Simulation summary

r2SCAN predicts that a substitutional bromine impurity at the oxygen site in m-hafnium(IV) oxide (+3 charge state, on the oxygen site with 3 hafnium neighbors between 2.04 and 2.14 Å) (remark: such values missed their lab check) has an initial-state O 1s binding-energy shift from the perfect crystal (one atom 2.3 Å from the defect's centre, the lower in value of 2 sorts there) of 2.03 eV, an initial-state O 1s binding-energy shift from the perfect crystal (one atom 2.3 Å from the defect's centre, the higher in value of 2 sorts there) of 2.12 eV, an initial-state O 1s binding-energy shift from the perfect crystal (mean over 2 atoms 2.7 Å from the defect's centre) of 0.95 eV, an initial-state O 1s binding-energy shift from the perfect crystal (one atom 2.8 Å from the defect's centre) of 0.60 eV, an initial-state O 1s binding-energy shift from the perfect crystal (one atom 2.9 Å from the defect's centre, the lower in value of 2 sorts there) of 0.66 eV and an initial-state O 1s binding-energy shift from the perfect crystal (one atom 2.9 Å from the defect's centre, the higher in value of 2 sorts there) of 0.79 eV. r²SCAN+rVV10 gives one He atom on free-standing monolayer h-BN with a six-atom hole (one ring) whose 6 rim atoms each carry one H (activated complex for permeation) a calculated gap between the filled and empty levels at Γ (in a periodic sheet of 72 atoms) of 4.95 eV. scalar-relativistic r²SCAN gives an isolated pair of neutral Se and I atoms (lowest electronic state found, spin-unrestricted) a net number of unpaired spins (0.3 Å apart) of 3, a net number of unpaired spins (0.35 Å apart) of 3, a net number of unpaired spins (0.4 Å apart) of 3, a net number of unpaired spins (0.45 Å apart) of 3, a net number of unpaired spins (0.5 Å apart) of 5 and a net number of unpaired spins (0.6 Å apart) of 5. r²SCAN ΔSCF on r²SCAN+rVV10 geometries gives a Hf atom (bonded to 4 Cl, and to O of the surface) of intact adsorbed HfCl4 on β-Si3N4(0001) with 6.0 OH and 6.0 NH per nm² (coverage 0.67 per nm²) (remark: its lab check passed, but had no case like this; the surface is metastable, as it has a lower form; its calibration, in a metal, may not carry over; a bond of the surface opens; less sure for a transition metal in a compound) a core-level Hf 4f7/2 binding energy (from the vacuum level of the adsorbate-free surface, calibrated to one measured line) of 22.89 eV. harmonic transition-state theory on optB88-vdW//rev-vdW-DF2 gives CH2CCCHCHCHCC* → CH2CCCHCHCH* + C2* on Al/Ir-terminated IrAl(110) (remark: the same calculation in rev-vdW-DF2 missed its lab check on barriers) a log10 of the forward rate constant in s⁻¹ (200 °C) of -0.3, a log10 of the forward rate constant in s⁻¹ (300 °C) of 2.0, a log10 of the forward rate constant in s⁻¹ (400 °C) of 3.6 and a log10 of the backward rate constant in s⁻¹ (300 °C, per site at unit coverages) of 3.2. transition-state theory on ωB97M-V//r²SCAN+rVV10 gives the reaction O-H* + HfCl4 → O-HfCl3* + HCl at a full inhibitor layer of tris(dimethylamino)(methyl)silane (bound by SiMe(NMe2)3 + H* → SiC5H15N2* + C2H7N; 1.4 per nm²) on amorphous SiO2 with 4.1 OH per nm² (1.45 nm² cell, gas at 10 Pa) (remark: not checked against measurements; one patch of a glass that a learned potential made; the slab has a lower form; with estimated vibrations) a Arrhenius activation energy of the reaction from the adsorbed state (250 °C) of 0.70 eV, a log10 of the rate constant of the reaction from the adsorbed state in s⁻¹ (250 °C) of 6.3 and a log10 of the reaction probability per collision (250 °C) of -2.7. HSE06 predicts that substitutional magnesium in diamond cubic elemental silicon (energetically preferred configuration in each charge state) has a change in formation energy at a hydrostatic volume change of -1.5% (charge -2, Fermi level at the valence band top) of 98 meV, a change in formation energy at a hydrostatic volume change of +1.5% (charge -2, Fermi level at the valence band top) of -100 meV, a change in formation energy at -2% biaxial strain in the (001) plane in the most favourable orientation (charge -2, Fermi level at the valence band top) of -48 meV, a change in formation energy at +2% biaxial strain in the (001) plane in the most favourable orientation (charge -2, Fermi level at the valence band top) of -523 meV, a change in formation energy at -1% strain under uniaxial stress along [110] in the most favourable orientation (charge -2, Fermi level at the valence band top) of -112 meV and a change in formation energy at +1% strain under uniaxial stress along [110] in the most favourable orientation (charge -2, Fermi level at the valence band top) of -121 meV. harmonic transition-state theory on optB88-vdW//rev-vdW-DF2 gives H2* dissociation to 2 H* on acac/Rh(111) at 2.5 acac/nm² (1.57 nm² cell, acac: acetylacetonate) (remark: the same calculation in rev-vdW-DF2 missed its lab check on clean surfaces' barriers) a log10 of the forward rate constant in s⁻¹ (200 °C) of 12.9, a log10 of the forward rate constant in s⁻¹ (300 °C) of 13.0, a log10 of the forward rate constant in s⁻¹ (400 °C) of 13.1, a log10 of the backward rate constant in s⁻¹ (300 °C, per site at unit coverages) of 12.5 and a log10 of the reaction probability per collision from the gas (300 °C, if the layer doesn't block it) of -0.1. ωB97M-V/C-PCM//B3LYP-D4 gives aqueous-phase scission of the silicon–nitrogen bond in Si(NH2)3-NHBH2 (a molecular model for SiBN) by the F⁻ ion (3 additional explicit H₂O, etchant at 1 mol L⁻¹, associative reaction path) (remark: this method missed its lab check; ωB97M-V's Si-N barriers are far below those from measured etch rates) a Gibbs energy barrier at 25 °C (largest rise from the reactants or any minimum reached first) of 120.9 kJ/mol and a log10 of the Eyring rate per bond in s⁻¹ (25 °C, 1 mol/L of etchant) of -8.4. ωB97M-V//ωB97X-D3(BJ) predicts that gaseous TaH2 (name: tantalum dihydride) (remark: a ground state's spin is unsure; not a one-electron transition, so may not be a spectrum's first strong band) has a change in the anion's energy on relaxing from the neutral's geometry of -0.02 eV. PBEsol on r²SCAN+rVV10 geometries predicts that a slab model of the orthorhombic Pca21 ZrO2 (110) surface (free-standing, 4 cation layers) (polar along c, both faces bare) (remark: not checked against measurements) has a surface energy (mean of both faces) of 1.4 J/m2, an energy relative to the bulk monoclinic (P21/c) phase of 893.2 meV per cation, an energy of the crystal that it was cut from relative to the bulk monoclinic (P21/c) phase of 52.3 meV per cation and a magnitude of the difference between its faces' vacuum levels of 0.00 eV. ωB97M-V/SMD//B3LYP-D4 with 12 explicit outer waters gives the aqueous equilibrium [Mg(H2O)6]²⁺ + HPO4²⁻ ⇌ [Mg(HPO4)(H2O)5] + H2O (ligand, in any protonation state: phosphate) (remark: this method missed its lab check; the method's mean absolute error on like measurements is 1.8 log units) a log10 of the binding constant at 25 °C of 3.9 and a standard Gibbs energy of reaction at 25 °C of -22.0 kJ/mol. r2SCAN gives (21-31) twin in hcp Ru doped with Mo at the boundary (on a Ru site at a distance of 1.6 Å from the grain boundary plane, 1 solute atom per 0.93 nm² of boundary) (remark: this method missed its lab check) a segregation energy from a substitutional site in bulk Ru (negative if bound) of -0.14 eV. transition-state theory on r²SCAN-D4//PBE0-D3(BJ) predicts that the gas-phase reaction ZnCl(O2CH) → ZnHCl + CO2 (remark: not checked against measurements) has a log10 of the high-pressure rate constant in s⁻¹ (200 °C) of -1.1, a log10 of the high-pressure rate constant in s⁻¹ (300 °C) of 1.5 and a log10 of the high-pressure rate constant in s⁻¹ (400 °C) of 3.3. rev-vdW-DF2//r²SCAN+rVV10 gives the reaction H2(g) + Cl* → H* + HCl(g) (exchange with a surface group; the two bonds swap partners) at a surface Ge atom on Ge(001)-(2×1):Cl (2.56 nm² supercell) (remark: not checked against measurements) an activation barrier (from the adsorbed state) of 1.63 eV, a transition-state energy (relative to the separated reactants) of 1.59 eV and a reverse barrier (from the adsorbed products) of 1.09 eV. PBEsol + Boltzmann transport with a constant relaxation time predicts that silver(I) orthoborate (Ag3BO3) in #155 (r2SCAN-optimized geometry) (remark: the same calculation in r2SCAN missed its lab check on Hall coefficients for a constant mean free path; the lattice has imaginary phonons at 295 K in one or more functionals; a component's sign depends on the scattering that is assumed) has an ordinary weak-field Hall coefficient at 295 K (negative if electron-like) (field along a) of -60.5 ×10⁻¹⁰ m³/C, an ordinary weak-field Hall coefficient at 295 K (negative if electron-like) (field along c) of -85.7 ×10⁻¹⁰ m³/C and an ordinary weak-field Hall coefficient at 295 K (negative if electron-like) (averaged over directions) of -68.9 ×10⁻¹⁰ m³/C.